{"compound": "triclinic CsBH₂F₂", "space_group": "P1", "method": "DFT (r2SCAN)", "formation energy [eV/atom]": -1.80}
{"compound": "KCu4As3", "space_group": "P4/mmm", "method": "DFT (PBEsol)", "formation energy [eV/atom]": -0.08}
{"compound": "monoclinic ordered ZnS₀.₄Se₀.₂Te₀.₄", "space_group": "C2/m", "method": "DFT (PBEsol)", "formation energy [eV/atom]": -0.34}
{"compound": "tetragonal LiZrCoPb", "space_group": "P4₂22", "method": "BEEF-vdW", "remark": "doubtful: it includes the strain energy of another functional's geometry", "formation energy [eV/atom]": -0.06}
{"compound": "hexagonal Sc₂InS", "space_group": "P6₃/mmc", "method": "SG4", "formation energy [eV/atom]": -1.23}
{"compound": "tetragonal Sc₂ZrPd", "space_group": "P4/mmm", "method": "DFT (LDA)", "formation energy [eV/atom]": -0.46}
{"compound": "orthorhombic Li₂MgCl₄", "space_group": "Cmmm", "method": "DFT (PBEsol)", "formation energy [eV/atom]": -1.91}
{"compound": "Mg2Ga6N", "space_group": "Fm-3m", "method": "WC", "remark": "doubtful: it includes the strain energy of another functional's geometry", "formation energy [eV/atom]": 0.11}
{"compound": "Ti2SiCrC4", "space_group": "P3m1", "method": "MACE-MPA-0 (machine-learned potential)", "formation energy [eV/atom]": -0.01}
{"compound": "monoclinic C₂₆H₁₂Cl₄GaSe₁₄", "space_group": "P2₁/m", "method": "TM", "remark": "doubtful: it includes the strain energy of another functional's geometry", "formation energy [eV/atom]": 0.11}
{"compound": "monoclinic C₇H₅As", "space_group": "Pc", "method": "r²SCAN+D3(BJ)-ATM", "formation energy [eV/atom]": 0.25}
{"compound": "orthorhombic Mg₂MnSe₃", "space_group": "Imm2", "method": "DFT (LDA)", "formation energy [eV/atom]": -0.80}
{"compound": "YScAlN3", "space_group": "Imm2", "method": "DFT (PBEsol)", "formation energy [eV/atom]": -1.59}
{"compound": "TiNi2Si3", "space_group": "R3m", "method": "DFT (PBEsol)", "formation energy [eV/atom]": -0.57}
{"compound": "monoclinic TeAsI", "space_group": "C2/m", "method": "PBEsol+D3(BJ)", "remark": "doubtful: it includes the strain energy of another functional's geometry", "formation energy [eV/atom]": -0.28}
{"compound": "tetragonal Ag₁₂In₃Sn", "space_group": "P4/mmm", "method": "hybrid DFT (HSE06)", "formation energy [eV/atom]": -0.05}
{"compound": "orthorhombic Ca₂CoCuO₄", "space_group": "Immm", "system": "Immm order with 100% unlike pairs", "method": "DFT (r2SCAN)", "formation energy [eV/atom]": -1.95}
{"compound": "rhombohedral ordered In₀.₄Al₀.₆P₀.₄Sb₀.₆", "space_group": "R3m", "method": "PET-MAD-S 1.6 (machine-learned potential)", "formation energy [eV/atom]": -0.30}
{"compound": "tetragonal Hf₄MoGa", "space_group": "P4/mcc", "method": "DFT (r2SCAN)", "formation energy [eV/atom]": -0.16}
{"compound": "C10H8N2O2", "space_group": "P21/c", "method": "r²SCAN+D3(BJ)", "remark": "doubtful: it includes the strain energy of another functional's geometry", "formation energy [eV/atom]": -0.20}
{"compound": "MnAgIn2Te4", "space_group": "I-42m", "method": "DFT (r2SCAN)", "remark": "doubtful: it includes the strain energy of another functional's geometry", "formation energy [eV/atom]": -0.36}
{"compound": "orthorhombic SrPdNiSi₅", "space_group": "Imm2", "method": "PET-OMat-S (machine-learned potential)", "formation energy [eV/atom]": -0.25}
{"compound": "cubic LiO (lithium peroxide)", "space_group": "Fm3̄m", "method": "DFT (LDA)", "formation energy [eV/atom]": -1.11, "measured": "Li2O2 (hexagonal, P63/mmc): formation enthalpy = -636 kJ/mol"}
{"compound": "hexagonal Hf₃Zr₃CoSb₂", "space_group": "P6̄2m", "method": "hybrid DFT (HSE06)", "formation energy [eV/atom]": -0.59}